Computed values

| Formula | Symmetry | Functional | Result |
|---|---|---|---|
| HfTiNi2W2 | Imm2 | MS1 | E_form -0.10 eV atom⁻¹ |
| PdIn | R-3m | OFR2 | volume per atom 17.2 A^3/atom |
| Mg4Sc3Ag | Im-3m | SevenNet-l3i5 (machine-learned potential) | volume per atom 22.2 A^3/atom |
| Sc4Zn3Si | R-3m | PET-MAD-S 1.6 (machine-learned potential) | lowest zone-centre optic mode frequency (negative when imaginary) 92.21 cm^-1 |